Computed values

Formula & Symmetry & Case & Theory & WF [eV] \\
\hline
AlMnTa & No. 63 & (010)-oriented surface & DFT (r2SCAN) & 4.38 \\
cubic perovskite TaSrO3 & - & (100)-oriented surface & DFT (r2SCAN) & 2.47 \\
NiMoB & No. 62 & (210)-oriented surface, no spin & DFT (r2SCAN) & 4.93 \\
Fe2ScTbSi4 & No. 11 & (101)-oriented surface, no spin & DFT (r2SCAN) & 4.06 \\